First-principles data

Formula  Space group  Case  Functional  Remark  Result
the gas-phase reaction SiH3(OiPr) → SiH3 + OiPr  -  -  CCSD(T)//PBE0-D3(BJ)  not checked against measurements  enthalpy of bond dissociation at 298 K 468.3 kJ/mol
low-density amorphous SiO₂  -  one CH4 molecule, most stable site in a single supercell, center 3.2 Å from the nearest unperturbed host atom, shortest guest–host distance d(H–O) = 2.68 Å, static  r2SCAN+rVV10  the glass is a bond-switching model  13th highest guest harmonic frequency in the frozen-host approximation 120 cm-1; 14th highest guest harmonic frequency in the frozen-host approximation 90 cm-1; 15th highest guest harmonic frequency in the frozen-host approximation 80 cm-1
zinc-blende indium arsenide  F4̄3m, cubic  Cl-for-As substitution (ClAs), q = +2, no scattering by free electrons or holes  PBEsol (partly with r2SCAN force constants) + T-matrix and Boltzmann transport  the same calculation in r2SCAN missed its lab check on dopants that give free carriers; the defect's scattering is probably a little low; the host's gap nearly or wholly closes in this functional  lattice contribution to the thermal conductivity at 300 K with 1 × 10¹⁷ defects per cm³ 20.8 W/(m·K); lattice thermal conductivity at 300 K for a defect concentration of 1 × 10¹⁸ cm⁻³ 20.4 W/(m·K); lattice thermal conductivity at 300 K for a defect concentration of 1 × 10¹⁹ cm⁻³ 17.6 W/(m·K); lattice thermal conductivity (LTC) with 1 × 10^20 defects/cm^3 at T = 300 K 10.4 W/(m·K); κ_lat(300 K) at a defect concentration of 1×10²¹ cm⁻³ 4.33 W/(m·K)
gas-phase dissociative electron attachment e⁻ + RhCp(CO)(PH3) → Rh(CO)(PH3)⁻ + Cp  -  -  ωB97M-V//ωB97X-D3(BJ)  not checked against measurements  thermochemical onset at 0 K 2.38 eV